First-principles data

Crystal; System; Functional; Remark; Result
SiClF adsorbed on Si-terminated C54-TiSi2(111); -; optB88-vdW//rev-vdW-DF2; the same calculation in rev-vdW-DF2 missed its lab check; formation energy (against HF(g), SiH4(g), HCl(g) and H2(g)) -2.47 eV
CH2C adsorbed on Pt(111); -; optB88-vdW//rev-vdW-DF2; the same calculation in rev-vdW-DF2 missed its lab check; formation energy (against CH4(g) and H2(g)) 1.68 eV
BF2 adsorbate on W(110); -; rev-vdW-DF2; this method missed its lab check; formation energy (against HF(g), BH3(g) and H2(g)) -3.45 eV
Ta(HI)NI(ads) on nitrogen-terminated ε-TaN(10-11); -; RPBE//rev-vdW-DF2; "the same calculation in rev-vdW-DF2 missed its lab check; some starts fell apart, so it may be short-lived"; formation energy (against Ta(s), HI(g), NH3(g) and H2(g)) -2.60 eV
Al(CH3) adsorbate on Mo(321); -; rev-vdW-DF2; this method missed its lab check; formation energy (against Al(s), CH4(g) and H2(g)) -1.16 eV
NH2NH on O-precovered Ru(0001) (11.8 O/nm²); 1.02 nm² surface supercell; r²SCAN+rVV10//rev-vdW-DF2; the same calculation in rev-vdW-DF2 missed its lab check on clean surfaces; "formation energy (against NH3(g) and H2(g)) 0.58 eV; change in adsorption energy from the clean surface (positive if weaker) 0.53 eV"
CN/TiSi(210) adsorption system (Si-terminated surface, crystal axes chosen so that b < c < a); -; RPBE//rev-vdW-DF2; the same calculation in rev-vdW-DF2 missed its lab check; formation energy (against CH4(g), NH3(g) and H2(g)) 2.68 eV
CH3CHC surface species on a TaSi2(10-12) slab with silicon termination; -; RPBE//rev-vdW-DF2; the same calculation in rev-vdW-DF2 missed its lab check; formation energy (against CH4(g) and H2(g)) 3.31 eV
Me-amd adsorbed on Si-terminated IrSi(011) (axes b < a < c); Me-amd: N,N'-dimethylacetamidinate; RPBE//rev-vdW-DF2; the same calculation in rev-vdW-DF2 missed its lab check; formation energy (against CH4(g), NH3(g) and H2(g)) 4.25 eV
CHCHCHC(CH)CHC adsorbate on Rh(111); -; RPBE//rev-vdW-DF2; the same calculation in rev-vdW-DF2 missed its lab check; formation energy (against CH4(g) and H2(g)) 9.37 eV
substitutional nitrogen impurity (N_O) in an amorphous oxide of Ga and Zn in the atomic ratio 1:1; O site originally coordinated by two Ga (1.84, 1.89 Å) and one Zn (1.91 Å), Fermi level at the CBM, referenced to ½N2 and ½O2; r²SCAN; "a learned potential made the glass; not checked against measurements, and a related check on crystals missed; one site in one model"; "formation energy (charge +1) 5.62 eV; formation energy (charge -1) 3.42 eV"
hydrogen interstitial near the heterointerface of an amorphous HfO2 film on amorphous InGa3Zn2O8; 6.3 Å from interface 1 in a-InGa3Zn2O8, bonded to 1 O for q = +1 and to 1 Ga + 1 Zn for q = -1, EF at the VBM of a-InGa3Zn2O8, relative to H2 molecules; HISS; "one site in one model; not checked against measurements"; formation energy (charge -1) 4.46 eV
cyclo[CH2CH2CH2CH2CH](ads) on RhSi(011) (Si-terminated, MnP prototype, b < a < c); -; rev-vdW-DF2; this method missed its lab check; formation energy (against CH4(g) and H2(g)) 2.92 eV
O vacancy holding one H in amorphous In-Zn oxide (In:Zn = 1:2); site-averaged, EF at the CBM, relative to ½O2 and ½H2; HSE; "a learned potential made the glass; not checked against measurements; some of its traps are shallow in r2SCAN, and may ionise in a larger cell"; formation energy (charge -1) 4.53 eV
N_O defect in a-In-Ga-Zn-O with a cation ratio of In:Ga:Zn = 3:1:2; for EF at the conduction band minimum and ½N2 and ½O2 reservoirs, at the oxygen site formerly bound to indium at 2.03, 2.05 and 2.08 Å; HSE; "a learned potential made the glass; not checked against measurements, and a related check on crystals missed; one site in one model"; "formation energy (charge +1) 6.33 eV; formation energy (charge -1) 4.54 eV"
O interstitial in an amorphous Ga-Zn mixed oxide (Ga:Zn = 5:1 by moles of metal); at a site where it rests at charge 0 as a peroxide ion, with O bonded to Ga at 1.89 Å, and O bonded to Ga at 1.93 Å, Ga at 1.96 Å, Fermi level at the conduction band minimum, against ½O2; r²SCAN; "a learned potential made the glass; not checked against measurements, and a related check on crystals missed; one site in one model"; "formation energy (charge 0) 0.75 eV; formation energy (charge -2) -1.44 eV"